Simulation summary

Task: estimate the DFT (PBEsol) result for TiAlO3 (R-3, #148).
Answer: density of states within about 0.2 eV of the Fermi level 0.390 states/eV per atom, spin polarisation near the Fermi level 97.50 % and largest spin moment on one atom 0.828 μB

Task: estimate the optB88-vdW result for Hf2VIn (P4/mmm, #123) ((001)-plane biaxial strain: -0.5%).
Answer: density of states within about 0.2 eV of the Fermi level 1.058 states/eV per atom and mean Fermi velocity 2.891 10⁵ m/s

Q: What does DFT (PBEsol) give for Sc3RuIr2Al3 (P-62m, #189) (remark: doubtful)?
A: The density of states within about 0.2 eV of the Fermi level is 0.774 states/eV per atom.

Task: estimate the r2SCAN meta-GGA result for Ag7Cu3 (C2/m, #12) (P = 8 GPa).
Answer: density of states within about 0.2 eV of the Fermi level 0.246 states/eV per atom

Q: What does HISS give for PuSi2 (P6/mmm, #191) (remark: not the ground state)?
A: The density of states within about 0.2 eV of the Fermi level is 0.558 states/eV per atom, the spin polarisation near the Fermi level is 3.75 % and the largest spin moment on one atom is 4.737 μB.

Task: estimate the r2SCAN meta-GGA result for Nb2VNi (Ama2, #40) (uniaxial [010] strain of +1.6%, laterally clamped).
Answer: density of states within about 0.2 eV of the Fermi level 1.301 states/eV per atom, energy relative to the unstrained cell 3.647 meV/atom and uniaxial stress, positive in tension 4.674 GPa

Q: What does optB88-vdW give for PtPdNi2SiGe3 (Pm, #6) (uniaxial [001] strain of -2.4%, laterally clamped)?
A: The density of states within about 0.2 eV of the Fermi level is 0.327 states/eV per atom, the energy relative to the unstrained cell is 4.898 meV/atom and the uniaxial stress, positive in tension is -4.574 GPa.

Q: What does MVS give for VFeCoRh (Pmmm) (remark: doubtful)?
A: The density of states within about 0.2 eV of the Fermi level is 0.748 states/eV per atom, the mean Fermi velocity is 3.463 10⁵ m/s, the spin polarisation near the Fermi level is -81.53 % and the largest spin moment on one atom is 2.698 μB.

Q: What does vdW-DF-cx give for Co3Ni (P-6m2, #187) (P = 8 GPa)?
A: The density of states within about 0.2 eV of the Fermi level is 0.955 states/eV per atom, the mean Fermi velocity is 3.049 10⁵ m/s, the spin polarisation near the Fermi level is -65.17 % and the largest spin moment on one atom is 1.545 μB.

Task: estimate the BLYP result for Sc4CoCu3 (Pmm2, #25).
Answer: density of states within about 0.2 eV of the Fermi level 0.762 states/eV per atom

Task: estimate the r2SCAN+SOC result for Nb3Au2 (I4/mmm, #139).
Answer: density of states within about 0.2 eV of the Fermi level 0.674 states/eV per atom

Task: estimate the PBEsol+SOC result for ZrHf2N (P4/nmm, #129).
Answer: density of states within about 0.2 eV of the Fermi level 0.716 states/eV per atom

Task: estimate the DFT (PBEsol) result for V7Ru (I4/mmm, #139) (-3% axial strain in the [001] direction).
Answer: density of states within about 0.2 eV of the Fermi level 1.004 states/eV per atom, energy relative to the unstrained cell 8.552 meV/atom and uniaxial stress, positive in tension -7.619 GPa

Task: estimate the HISS result for HfFeIr2Co2Ga2 (P-4m2, #115).
Answer: density of states within about 0.2 eV of the Fermi level 0.179 states/eV per atom, spin polarisation near the Fermi level 99.84 % and largest spin moment on one atom 3.422 μB

Task: estimate the vdW-DF3-opt2 result for tetragonal Nb4N3.
Answer: density of states within about 0.2 eV of the Fermi level 0.404 states/eV per atom

Task: estimate the r2SCAN meta-GGA result for PtCo3Ni (R3m, #160) (+1.5% axial strain in the [010] direction).
Answer: density of states within about 0.2 eV of the Fermi level 0.959 states/eV per atom, spin polarisation near the Fermi level -71.24 % and largest spin moment on one atom 1.965 μB

Q: What does r2SCAN meta-GGA give for NiRh2Al3 (P-3m1, #164)?
A: The density of states within about 0.2 eV of the Fermi level is 0.594 states/eV per atom.

Task: estimate the WC result for Ta2MoGe2Si4 (C2, #5) (P = 6 GPa).
Answer: density of states within about 0.2 eV of the Fermi level 0.314 states/eV per atom

Q: What does DFT (PBEsol) give for AgCu2Sn4 (R-3m, #166)?
A: The density of states within about 0.2 eV of the Fermi level is 0.405 states/eV per atom.

Task: estimate the mBEEF result for ordered Cu4Sn0.5Ge0.5 (P422, #89).
Answer: density of states within about 0.2 eV of the Fermi level 0.246 states/eV per atom

Q: What does DFT (PBEsol) give for AuInO2 (P63/mmc)?
A: The density of states within about 0.2 eV of the Fermi level is 0.181 states/eV per atom.

Q: What does DFT (PBEsol) give for Mn2Sb3 (R-3c)?
A: The density of states within about 0.2 eV of the Fermi level is 0.731 states/eV per atom, the spin polarisation near the Fermi level is -28.67 % and the largest spin moment on one atom is 1.774 μB.

Task: estimate the DFT (PBEsol) result for Fe2AlS2 (I4/mmm, #139) (lattice parameters set to Fe2TlS2 values).
Answer: density of states within about 0.2 eV of the Fermi level 0.314 states/eV per atom

Task: estimate the r2SCAN meta-GGA result for In4BNP4 (R3m, #160) (lattice parameters set to Ga4BNP4 values).
Answer: density of states within about 0.2 eV of the Fermi level 0.029 states/eV per atom

Q: What does MS-PBEl give for Sc6RuTe2 (P-62m, #189) (-2.25% axial strain in the [1-100] direction) (remark: doubtful: the cells may differ in a second way, such as a distortion that only some of them made, so their differences needn't come from the stated change)?
A: The density of states within about 0.2 eV of the Fermi level is 0.898 states/eV per atom.

Q: What does HSE12s give for Ti3Te4 (R-3m, #166)?
A: The density of states within about 0.2 eV of the Fermi level is 0.568 states/eV per atom.

Task: estimate the GAM result for Ta2MoPt (P4/mmm, #123).
Answer: density of states within about 0.2 eV of the Fermi level 0.838 states/eV per atom and mean Fermi velocity 3.844 10⁵ m/s

Q: What does r2SCAN meta-GGA give for Co8Al (I4/mmm)?
A: The density of states within about 0.2 eV of the Fermi level is 0.608 states/eV per atom, the spin polarisation near the Fermi level is -53.91 % and the largest spin moment on one atom is 1.749 μB.

Task: estimate the DFT (PBEsol) result for Ta3TiC4 (Pm-3m, #221).
Answer: density of states within about 0.2 eV of the Fermi level 0.294 states/eV per atom

Q: What does HSE06 hybrid DFT give for InBi (P-6m2) (-2% uniaxial strain along [0001]) (remark: doubtful: the k-mesh, or the interpolation on it, may be too coarse)?
A: The density of states within about 0.2 eV of the Fermi level is 0.457 states/eV per atom.

Q: What does SOGGA give for ZrTaS2Te2 (P3m1, #156) (uniaxial [1-100] strain of -3.6%, laterally clamped)?
A: The density of states within about 0.2 eV of the Fermi level is 0.577 states/eV per atom.

Task: estimate the SCAN+rVV10 result for CaInCl6 (Fm-3m, #225).
Answer: density of states within about 0.2 eV of the Fermi level 1.127 states/eV per atom